r2SCAN gives Nb diffusion along the coincidence interface of Ru(0001) with Ti-terminated TiN(111) (matched at 16:13 surface cells, rotated by 13.9°, TiN strained by 0.3% and 0.3%) (remark: this method missed its lab check; an idealized interface) an E$_{m}$ of the substitutional Nb–Ru vacancy pair along [2$\bar{1}$$\bar{1}$0] of 2.58 eV and an E$_{m}$ of the substitutional Nb–Ru vacancy pair along [01$\bar{1}$0] of 2.58 eV.